DFT results

We ran r2SCAN+rVV10 on KCu3Te2 [C2/m] and found that its density ρ is 5.89 g/cm3, its formation energy with respect to competing phases is 26 meV per atom and its cohesive energy (E_coh) is 3.43 eV per atom. We ran r2SCAN+D4 on As2Se6S [C2/m] and found that its density ρ is 5.35 g/cm3, its formation energy with respect to competing phases is 212 meV per atom and its DOS at the Fermi level is 0.35 per eV per atom.